Calculated properties

Task: estimate the PBEsol result for Sn substituting for Pd in Pd3Te8 [R-3] (1 in 9).
Answer: density of states within about 0.4 eV of the Fermi level 0.533 states/eV per atom

Q: What does PBEsol give for a (100) slab of Mg5Sc4 [I4/mmm] (9.4 Å film)?
A: The density of states within about 0.2 eV of the Fermi level is 1.160 states/eV per atom.

Q: What does r2SCAN+D3(BJ)-ATM give for MgSc2Se [R-3m]?
A: The formation energy is -0.9 eV per atom.

Q: What does OFR2 give for Hf5Ge3 [P63/mcm]?
A: The density of states within about 0.4 eV of the Fermi level is 0.494 states/eV per atom.

Q: What does PBEsol give for the point defect Pd_Zn[0] (next to 2 Pd and 10 Zn) in PdZn7 [Fm-3m] (32-atom cell, Pd-rich) (remark: doubtful)?
A: The formation energy is -1.6 eV.

Task: estimate the MACE-MPA-0+D3(BJ) (machine-learned potential) result for LiAg3Cl4 [I-42m].
Answer: bulk modulus 32 GPa

Task: estimate the MACE-MPA-0 (machine-learned potential) result for KYSiSe2S2 [P2_1].
Answer: volume 27 Å³ per atom

Task: estimate the r2SCANh result for AlGaTe5 [Cmc2_1].
Answer: calculated band gap 1.4 eV

Q: What does LDA give for a (10-10) slab of YSc2Pd4In [R-3m] (4.0 Å film)?
A: The work function is 3.1 eV.

Task: estimate the PBEsol result for a slab cut parallel to the (010) plane of Ge3O4 (about 12 Å thick, with Se for the outermost O).
Answer: mean distance to the nearest neighbour 1.982 Å, height between the outermost atoms 12.86 Å and distance from a replaced site to the nearest atom of the rest of the film 2.414 Å

Q: What does PET-MAD-S 1.6 (machine-learned potential) give for the point defect Te_i[0] in CdZn3S3Te [Cm] (32-atom cell, from the pure elements)?
A: The formation energy is 2.1 eV.

Q: What does SOGGA give for a (110) slab of TiNbVIr [F-43m] (6.5 Å film) (remark: doubtful: it includes the strain energy of another functional's geometry)?
A: The surface energy is 2.9 J/m².

Q: What does LDA give for the point defect S_As (site 2 of 6) in In6GaPAs6 [Cm] (1 in 18) (remark: doubtful: it includes the strain energy of another functional's geometry)?
A: The substitution energy is -0.4 eV.

Q: What does M06-SX give for Li2AgPSe4 [I-42m]?
A: The calculated band gap is 2.6 eV.

Task: estimate the PBEsol result for a (110) slab of Ti3Cu [P4/mmm] (8.1 Å film).
Answer: density of states within about 0.2 eV of the Fermi level 1.454 states/eV per atom

Q: What does optB88-vdW give for the point defect Sn_Pt in L12 Pt3In (1 in 24) (remark: doubtful: it includes the strain energy of another functional's geometry)?
A: The substitution energy is -0.5 eV.